At the r2SCAN+rVV10 level, orthorhombic GeAsSe(001) covered by titanium disilicide (010) (Cmcm) (remark: this method failed a lab check: work of separation) shows a work of separation of 1.66 J/m².
At the r2SCAN+rVV10 level, Pb(001) on TaN(10−10) (tungsten carbide structure) shows a work of separation of 0.78 J/m², a work of adhesion (at most twice the metal's surface energy) of 0.78 J/m², a contact angle of 48 degrees and a spacing of 2.55 Å.
At the r2SCAN+rVV10 level, rhombohedral RbTmO$_2$(0001) covered by hexagonal molybdenum mononitride (11-20) (remark: this method failed a lab check: work of separation) shows a work of separation of 0.43 J/m².
According to r2SCAN+rVV10, orthorhombic Sr$_3$GeO(100) covered by cubic hafnium oxide (110) has a work of separation of 1.22 J/m², a shortest distance across of 2.46 Å and an interface dipole of 0.18 eV.
At the r2SCAN+rVV10 level, rhombohedral silver indium oxide (11-20) covered by hexagonal tungsten disulfide (0001) shows a work of separation of 0.47 J/m², a shortest distance across of 2.82 Å and an interface dipole of -0.24 eV.
According to r2SCAN+rVV10, tetragonal zinc diphosphide (001) covered by tetragonal titanium trialuminide (001) (remark: this method failed a lab check: work of separation) has a work of separation of 1.69 J/m².
According to r2SCAN+rVV10, Immm Rb2PtS2(001) on P41212 TeO2(100) has a work of separation of 0.71 J/m², a shortest distance across of 2.58 Å and an interface dipole of -2.00 eV.
At the r2SCAN+rVV10 level, titanium dioxide (110) (P4$_2$/mnm) covered by orthorhombic titanium monosilicide (001) (remark: this method failed a lab check: work of separation) shows a work of separation of 1.47 J/m².
According to r2SCAN+rVV10, tetragonal titanium diantimonide (110) covered by rock-salt terbium arsenide (100) has a work of separation of 1.00 J/m², a shortest distance across of 2.71 Å and a contact potential of -0.83 eV.
According to r2SCAN+rVV10, CdSb-type zinc monoarsenide (100) covered by cubic zirconium dodecaboride (100) (remark: this method failed a lab check: work of separation) has a work of separation of 1.46 J/m².
At the r2SCAN+rVV10 level, a film of ruthenium aluminide (110) on Ta-ended tungsten carbide-structured tantalum nitride (10−12) (remark: this method failed its lab check) shows a work of separation of 4.19 J/m², a work of adhesion (at most twice the metal's surface energy) of 4.19 J/m² and a contact angle of 57 degrees.
According to r2SCAN+rVV10, fcc copper(110) covered by rutile ruthenium dioxide (100) has a work of separation of 1.89 J/m², a shortest distance across of 1.92 Å and a contact potential of 1.24 eV.
At the r2SCAN+rVV10 level, tetragonal Ca$_4$Sb$_2$O(001) covered by orthorhombic ScAlN$_2$(010) [wurtzite (10-10)] shows a work of separation of 1.08 J/m², a shortest distance across of 2.52 Å and an interface dipole of -1.53 eV.
At the r2SCAN+rVV10 level, tetragonal barium titanate (100) covered by cubic ruthenium aluminide (110) (remark: this method failed a lab check: work of separation) shows a work of separation of 1.94 J/m².
At the r2SCAN+rVV10 level, monoclinic hafnium trisulfide (001) covered by spinel silver molybdate (110) shows a work of separation of 0.45 J/m², a shortest distance across of 2.49 Å and an interface dipole of 0.89 eV.
At the r2SCAN+rVV10 level, orthorhombic SrCaGe(100) covered by cubic antiperovskite Ca$_3$PN(100) shows a work of separation of 1.34 J/m², a shortest distance across of 2.31 Å and an interface dipole of -0.08 eV.